1. Al2O6PbTi [P4/mmm, No. 123], at p = 5 GPa: mBJ (remark: doubtful) me* 1.09 m0